Calculated properties

Compound, System, Functional, Remark, log10(r/s⁻¹) per free site from the gas at 1 Torr and 200 °C, log10(r/s⁻¹) per free site from the gas at 1 Torr and 300 °C, log10(r/s⁻¹) per free site from the gas at 1 Torr and 400 °C, "log10 surface reaction rate constant (s⁻¹, from the adsorbed state, 100 °C)", "log10 surface reaction rate constant (s⁻¹, from the adsorbed state, 200 °C)", "log10 surface reaction rate constant (s⁻¹, from the adsorbed state, 300 °C)"
α-cristobalite SiO2(101) with 4.9 single silanols per nm², "reaction O-WF5* + AcOH → O-WF4(OAc)* + HF (co-reactant's ligand exchange; following O-H* + WF6 → O-WF5* + HF; the grafted W is bonded to one O of the surface), 1.63 nm² cell", transition-state theory on r²SCAN+rVV10, this method missed its lab check on barriers; a lower path may exist; the products lie above the transition state, -1.5, -1.4, -1.2, -1.8, 1.0, 2.7